| formula | system | functional | normal kinetic energy of SiF at 9.11 fs [eV] | normal kinetic energy of SiF at 19.12 fs [eV] | normal kinetic energy of SiF at 31.21 fs [eV] | normal kinetic energy of SiF at 46.28 fs [eV] | normal kinetic energy of SiF at 62.44 fs [eV] | normal kinetic energy of SiF at 83.3 fs [eV] |
|---|---|---|---|---|---|---|---|---|
| initially bare Si(100), with buckled dimers (p(2×2)), then modified (added F: 5.1 per nm²) | recoil ejection of SiF from the surface, kick along the outward normal to the group SiF as a whole, which has 3 Si-Si bonds to the surface and whose Si lies 1.51 Å below the highest atom, 1.18 nm² cell at 0 K, one trajectory after a recoil of 8.243 eV | r²SCAN molecular dynamics | 7.25 | 5.14 | 3.27 | 2.42 | 1.87 | 1.27 |